Simulation summary

AlAsCdTe (space group No. 160), lattice parameters set to CdAlSbTe values by r²SCAN => bulk modulus 29 GPa
As3P2SbSc3Ti3 (space group No. 8) by PET-MAD-S 1.6 (machine-learned potential) => bulk modulus 95 GPa
V2PdAu (space group P4/mmm), on the lattice of V2PdCu by r²SCAN => bulk modulus 327 GPa
Mn2P (space group I4/mcm) by MACE-MPA-0 (machine-learned potential) => bulk modulus 167 GPa
LaPtSi2 (space group No. 63) by PBEsol => bulk modulus 119 GPa
Ru2GeSi (space group P21) by MACE-MPA-0 (machine-learned potential) => bulk modulus 166 GPa
AlGa2Mn5 (space group No. 139) by PBEsol (remark: not the ground state) => bulk modulus 170 GPa
Al3CoNi2 (space group No. 123) by PBEsol => bulk modulus 179 GPa
As3CdCsMg3 (space group No. 25) by MACE-MPA-0 (machine-learned potential) => bulk modulus 23 GPa
AuCoS2 (space group No. 13) by r²SCAN => bulk modulus 116 GPa
MgNi2 (space group No. 227) by r²SCAN => bulk modulus 139 GPa
InAsO4 (indium orthoarsenate) (space group No. 14) by SevenNet-l3i5 (machine-learned potential) => bulk modulus 164 GPa
As4Rb4TiZr (space group No. 23), lattice parameters set to Rb4ZrTiSb4 values by HSE06 => bulk modulus 4 GPa
Fe5Ni7 (space group No. 12) by PET-OMat-S (machine-learned potential) => bulk modulus 167 GPa
Al2CoIr2MnTi2 (space group No. 115) by PBEsol => bulk modulus 223 GPa
Ga2AlN2As (space group Imm2) by MACE-MPA-0 (machine-learned potential) (remark: doubtful: it relaxed to a cell whose proportions differ from the given one's by over 8%) => bulk modulus 98 GPa